Computed values

[r²SCAN] Al5Rh6Mg (001) surface (Immm, #71), MgRh2Al termination above Rh2Al2: work function Φ = 4.41 eV
[r²SCAN] Ba5Si3 (001) surface (P4/ncc, #130), Si termination above 4 Ba: work function Φ = 3.03 eV
[r²SCAN] GaAg3La2 (010) surface (Pmm2, #25), LaAg2 termination above LaAgGa: work function Φ = 3.48 eV
[r²SCAN] PdCa2Ge3 (20-21) surface (P6/mmm, #191), PdGe3 termination above 4 Ca: work function Φ = 3.81 eV
[r²SCAN] IrNbGe (001) surface (Pnma, #62), Nb termination above Ge: work function Φ = 4.50 eV
[r²SCAN] Ru3Er2Ge5 (010) surface (Ibam, #72), Ge termination above Ru: work function Φ = 4.28 eV
[r²SCAN] Zr4N (110) surface (Cmce, #64), 2 Zr termination above N: work function Φ = 3.07 eV
[r2SCAN+rVV10] BiAg3Te4 (001) surface (C2/m, #12), half a plane of AgBi termination above Te: work function Φ = 4.58 eV
[r²SCAN] Ca2PdCu (P21/m), (001) surface, ending in Ca over Pd: work function Φ = 2.46 eV
[r²SCAN] ε-Fe2N-type ditungsten carbide (11-21) surface, 3 W termination above 2 C: work function Φ = 4.74 eV [experimental value: W2C (phase not stated): work function 4.58 eV (thermionic emission)]
[r²SCAN] Rh5Sr2B4 (111) surface (Fmmm, #69), half a plane of Rh termination above Sr: work function Φ = 2.92 eV
[r²SCAN] MoTiN2 (011) surface (Pmmn, #59), Ti termination above 2 N: work function Φ = 3.17 eV
[r²SCAN] BaPt2InSn (P21/m), (010) surface, ending in BaPt2InSn over BaPt2InSn: work function Φ = 3.56 eV
[r²SCAN] ZnYGe (10-10) surface (P6_3/mmc, #194), 0.5 Y (out of 2 Y) termination above Zn (out of ZnGe), Ge (out of ZnGe), 1.5 Y (out of 2 Y) and ZnGe: work function Φ = 3.20 eV
[r²SCAN] tetragonal dimolybdenum nitride (110) surface, Mo2N termination above Mo2N: work function Φ = 4.09 eV [experimental value: Mo2N (phase not stated): work function 5.33 eV]
[r²SCAN] ErMn2Si2 (I4/mmm), (001) surface, ending in half a plane of Er over Si: work function Φ = 3.03 eV